{"compound": "Cs₂MgZnAg₂S₄", "space_group": "C222, #21", "method": "PBEsol", "volume [Å³/atom]": 26}
{"compound": "CrMnIrSi", "space_group": "F-43m", "method": "PBEsol+DMFT", "largest lasting moment of a d shell in the paramagnet [μB]": 3.267, "largest instantaneous moment of a d shell [μB]": 3.491}
{"compound": "Sn2Te3", "space_group": "R-3m", "system": "sheet, 1 layer", "method": "rVV10", "remark": "doubtful", "density of states within about 0.2 eV of the Fermi level [states/eV per atom]": 0.618}
{"compound": "KLaS₂ (112̄0)", "space_group": "R3̄m, #166", "system": "4.2 Å thick film", "method": "r2SCAN+D3(BJ)-ATM", "ionization energy [eV]": 4.9}
{"compound": "ilmenite CdSnO₃", "system": "substitutional Te impurity at the Sn site (TeSn), 1 out of 8", "method": "HSE06", "calculated widest gap near the Fermi level [eV]": 1.588, "calculated gap between filled and empty levels [eV]": 1.588, "measured": "undoped CdSnO3 (ilmenite, R-3): band gap 3.07 eV"}
{"compound": "SrAuBi (112̄0)", "space_group": "P6₃mc, #186", "system": "4.8 Å thick film", "method": "HSE06", "electron affinity [eV]": 2.9}
{"compound": "SrO₂ (010)", "space_group": "C2/c, #15", "system": "3.8 Å thick film", "method": "HISS", "calculated band gap [eV]": 4.8}
{"compound": "InSnCrF₆", "space_group": "P3, #143", "system": "2D slab, number of layers: 1", "method": "rev-vdW-DF2", "remark": "doubtful", "ionization energy [eV]": 7.4}
{"compound": "BaInAuGe2", "space_group": "I4mm", "system": "Sn substituting for Ge, 1 in 10", "method": "r2SCAN", "lattice constant a [Å]": 4.809, "lattice constant c [Å]": 10.83, "mean distance from the doped site to its 4 nearest neighbours [Å]": 2.853, "change in volume per atom [%]": 1.527}
{"compound": "RaPo", "space_group": "Fm3̄m, #225", "method": "PBEsol", "energy of formation [eV/atom]": -1.4}
{"compound": "Pd₄TeSe₃I₈", "space_group": "Cm, #8", "method": "r2SCAN+D3(BJ)", "mean distance from Te to its 3 nearest neighbours [Å]": 2.758, "mean distance from Se to its 3 nearest neighbours [Å]": 2.522}
{"compound": "ScAg₅", "space_group": "P4/mmm, #123", "system": "substitutional Cd impurity at the Ag site (CdAg) (next to 10 Ag), 1 out of 20", "method": "PBEsol", "density of states within about 0.4 eV of the Fermi level [states/eV per atom]": 0.439}
{"compound": "Hf₃AuGa₃", "space_group": "C2/m, #12", "method": "PET-OMat-S (machine-learned potential)", "remark": "without LO-TO splitting", "top optical phonon [cm-1]": 246}
{"compound": "NbMoW₁₂Al₂", "space_group": "C2/m, #12", "method": "PBEsol", "calculated band gap [eV]": 0.0}
{"compound": "Zr₄CoPd (101)", "space_group": "P4/mcc, #124", "system": "6.2 Å thick film", "method": "HSE06", "work function [eV]": 3.5}
{"compound": "TaCu₂Zn₃", "space_group": "P4/mmm, #123", "method": "LDA", "density of states within about 0.2 eV of the Fermi level [states/eV per atom]": 0.355}